Computed values

We ran DFT-LDA on Ga2Al2NP3 [Cm, #8] (+2% biaxial strain parallel to (100)) and found that its orientationally averaged effective hole mass (harmonic average) is 0.237 m_0.
When Ca5MgTe5S [Cm, #8] is calculated with r2SCAN meta-GGA, the orientationally averaged effective hole mass (harmonic average) is 0.437 m_0.
We ran BEEF-vdW on Mg2Pb5S5Se2 [R3m, #160] and found that its orientationally averaged effective hole mass (harmonic average) is 0.200 m_0.
We ran r2SCAN meta-GGA on CsBaAs [P-62m, #189] (remark: doubtful) and found that its orientationally averaged effective hole mass (harmonic average) is 0.365 m_0.
When powellite (CaMoO4) (+1.6% biaxial strain parallel to (100)) is calculated with DFT (PBEsol), the orientationally averaged effective hole mass (harmonic average) is 2.093 m_0, the strain energy per atom is 2.243 meV/atom and the mean in-plane stress σ∥ (positive = tensile) is 2.002 GPa.
When CaAgAuSiTe3Se [P1, #1] is calculated with r2SCAN meta-GGA, the orientationally averaged effective hole mass (harmonic average) is 0.546 m_0.
When ordered Cs1.5Rb0.5Se [P-4m2, #115] is calculated with DFT (PBEsol), the orientationally averaged effective hole mass (harmonic average) is 1.842 m_0, the polycrystalline shear modulus in the Voigt-Reuss-Hill approximation is 5.60 GPa, the Young's modulus E in the Hill approximation is 14.84 GPa, the C11 is 21.25 GPa and the C12 is 11.84 GPa.
When Pb4CdS2Se3 [R3m, #160] is calculated with DFT (PBEsol), the orientationally averaged effective hole mass (harmonic average) is 0.207 m_0.
When cubic RbTaO3 (with the lattice vectors of KTaO3) is calculated with vdW-DF3-opt1 (remark: doubtful), the orientationally averaged effective hole mass (harmonic average) is 1.397 m_0.
We ran HLE17 on W2SnS5Te [Cm, #8] and found that its orientationally averaged effective hole mass (harmonic average) is 0.713 m_0.
We ran r2SCAN meta-GGA on Ba2MgBi2 [Cmc21, #36] (-2.4% [010] uniaxial strain, lateral dimensions fixed) and found that its orientationally averaged effective hole mass (harmonic average) is 0.275 m_0, its strain energy per atom is 3.874 meV/atom and its applied uniaxial stress (σ > 0 for tension) is -1.175 GPa.
We ran r2SCAN-L on CS2 [P42/mnm, #136] (remark: doubtful) and found that its orientationally averaged effective hole mass (harmonic average) is 1.296 m_0.
We ran r2SCAN meta-GGA on Ca2Y2O4IBr [P4mm, #99] and found that its orientationally averaged effective hole mass (harmonic average) is 1.585 m_0.
We ran DFT (PBEsol) on Al2TeO6 [P-31m, #162] and found that its orientationally averaged effective hole mass (harmonic average) is 0.827 m_0, its polycrystalline shear modulus in the Voigt-Reuss-Hill approximation is 162.7 GPa, its Young's modulus E in the Hill approximation is 396.5 GPa, its C11 is 428.1 GPa and its C12 is 123.3 GPa.
We ran r2SCAN+D3(BJ) on La2SnBr2 [P-3m1] and found that its orientationally averaged effective hole mass (harmonic average) is 0.700 m_0, its polycrystalline shear modulus in the Voigt-Reuss-Hill approximation is 12.71 GPa, its Young's modulus E in the Hill approximation is 32.61 GPa, its C11 is 62.65 GPa and its C12 is 26.26 GPa.
We ran r2SCAN+rVV10 on W2Mo2Se3Te5 [P3m1, #156] (-4.5% biaxial strain parallel to (0001)) and found that its orientationally averaged effective hole mass (harmonic average) is 0.554 m_0 and its mean in-plane stress σ∥ (positive = tensile) is -9.674 GPa.
We ran HSE06+D3 on C8H2Cl4O4 [C2/m, #12] (under 4.5 GPa) (remark: doubtful) and found that its orientationally averaged effective hole mass (harmonic average) is 2.808 m_0.
When TlHF2 [R-3m, #166] is calculated with DFT-LDA (remark: doubtful), the orientationally averaged effective hole mass (harmonic average) is 2.754 m_0.
When NaLi2IrH6 [P-3m1] is calculated with DFT-LDA (remark: doubtful), the orientationally averaged effective hole mass (harmonic average) is 1.383 m_0.
When CoIn2TiO6 [R3, #146] is calculated with DFT (PBEsol) (remark: doubtful: the gap is so narrow that the bands may be inverted), the orientationally averaged effective hole mass (harmonic average) is 4.523 m_0.
When MgCd2Hg2S5 [R3m] (at 8 GPa) is calculated with DFT (PBEsol), the orientationally averaged effective hole mass (harmonic average) is 0.229 m_0.
We ran HSE06 hybrid DFT on Ba2LaSbO6 [Fm-3m, #225] (remark: doubtful) and found that its orientationally averaged effective hole mass (harmonic average) is 1.661 m_0.
When hexagonal SrNiO3 [P63/mmc] (at 3 GPa) is calculated with r2SCAN+rVV10, the orientationally averaged effective hole mass (harmonic average) is 3.508 m_0.
When Hg3Pb2S2Te3 [Cm] is calculated with WC, the orientationally averaged effective hole mass (harmonic average) is 0.406 m_0.
When NaCu2VS4 [P-42m, #111] (with the lattice vectors of NaCu2VSe4) is calculated with DFT-LDA (remark: doubtful), the orientationally averaged effective hole mass (harmonic average) is 0.848 m_0.
We ran r2SCAN meta-GGA on La5AgSe8 [I-4, #82] and found that its orientationally averaged effective hole mass (harmonic average) is 1.203 m_0.
We ran r2SCAN meta-GGA on BaCaCdSb2 [Cmc21, #36] and found that its orientationally averaged effective hole mass (harmonic average) is 0.244 m_0.
When ordered Si0.5Ge2.5N4 [Pm, #6] (shear strain of +1.8% between the [001] and [010] directions) is calculated with DFT (PBEsol) (remark: doubtful: two programs disagree under PBEsol), the orientationally averaged effective hole mass (harmonic average) is 7.081 m_0.
We ran DFT-LDA on Na3InCl6 [R-3, #148] (remark: doubtful) and found that its orientationally averaged effective hole mass (harmonic average) is 2.824 m_0.
When XeF4 [I4/m] is calculated with mBJ (remark: doubtful), the orientationally averaged effective hole mass (harmonic average) is 8.359 m_0.
We ran rVV10 on C4H4TlI3N2 [P-1] (remark: doubtful) and found that its orientationally averaged effective hole mass (harmonic average) is 3.207 m_0.
We ran vdW-DF-cx on MgSn2Se3 [C2/c, #15] (remark: doubtful: the gap is so narrow that the bands may be inverted) and found that its orientationally averaged effective hole mass (harmonic average) is 0.201 m_0.